Crystal & Case & Theory & Remark & Reaction threshold energy from thermochemistry at 0 K [eV] \\
\hline
loss of neutral CO on electron ionization of gas-phase Ag(CO) to leave Ag⁺ and 2 free electrons & - & PBE0-D3(BJ)//ωB97X-D3(BJ) & not checked against measurements & 7.74 \\
O⁻ production by DEA to gas-phase SbO$_2$(OH) with SbO(OH) as the neutral fragment & - & B2GP-PLYP-D3(BJ)//ωB97X-D3(BJ) & not checked against measurements & 0.79 \\
gas-phase dissociative ionization e⁻ + SiH2(OSiMe3) → SiH2 + OSiMe3⁺ (rearranged) + 2 e⁻ & - & r2SCAN-D4//ωB97X-D3(BJ) & not checked against measurements & 10.78 \\
gas-phase electron-impact dissociative ionization SiHFBr + e⁻ → H⁺ + SiFBr + 2e⁻ & - & B2GP-PLYP-D3(BJ)//ωB97X-D3(BJ) & not checked against measurements & 15.47 \\
the gas-phase dissociative electron attachment e⁻ + AsO2F → AsO2 + F⁻ & - & r2SCAN-D4//ωB97X-D3(BJ) & not checked against measurements & 0.45 \\
the gas-phase ion-pair formation e⁻ + AlCl3(AsH3) → AlCl2(AsH3)⁺ + Cl⁻ + e⁻ & - & r2SCAN-D4//ωB97X-D3(BJ) & not checked against measurements & 7.93 \\
gas-phase ion-pair formation e⁻ + Hf(vinyl)Cl3 → Hf(vinyl)Cl2⁺ + Cl⁻ + e⁻ & - & CCSD(T)//ωB97X-D3(BJ) & not checked against measurements & 8.67 \\
dissociative electron capture by GeF(OH) in the gas phase giving GeF + OH⁻ & - & B2GP-PLYP-D3(BJ)//ωB97X-D3(BJ) & not checked against measurements & 2.88 \\
gas-phase dissociative ionization e⁻ + InH(NMe2)2 → In(NMe2)2 + H⁺ + 2 e⁻ & - & r2SCAN-D4//ωB97X-D3(BJ) & not checked against measurements & 16.31 \\
the gas-phase ion-pair formation e⁻ + (CF3)2CO → CF3CO⁺ + CF3⁻ + e⁻ & parent molecule: hexafluoroacetone & PBE0-D3(BJ)//ωB97X-D3(BJ) & not checked against measurements & 10.55 \\
gas-phase dissociative electron attachment e⁻ + B(OMe) → B + OCH3⁻ & - & B2GP-PLYP-D3(BJ)//ωB97X-D3(BJ) & not checked against measurements & 4.72 \\
gas-phase electron-impact dissociative ionization TaCl$_3$(NH$_2$) + e⁻ → Cl⁺ + TaCl$_2$(NH$_2$) + 2e⁻ & - & r2SCAN-D4//ωB97X-D3(BJ) & not checked against measurements; a ground state's spin is unsure & 17.53 \\
gas-phase dissociative electron attachment e⁻ + BH2(NEtMe) → BH(NEtMe)⁻ + H & - & ωB97M-V//ωB97X-D3(BJ) & not checked against measurements & 4.60 \\
gas-phase dissociative ionization e⁻ + TeCl(NHMe) → Te(NHMe) + Cl⁺ + 2 e⁻ & - & r2SCAN-D4//ωB97X-D3(BJ) & not checked against measurements & 15.79 \\
gas-phase dissociative ionization e⁻ + Ni(EtCp)F → Ni(EtCp) + F⁺ + 2 e⁻ & - & ωB97M-V//ωB97X-D3(BJ) & not checked against measurements & 22.62 \\
the gas-phase dissociative ionization e⁻ + P(SH)3 → P(SH)2⁺ + SH + 2 e⁻ & - & r2SCAN-D4//ωB97X-D3(BJ) & not checked against measurements & 9.87 \\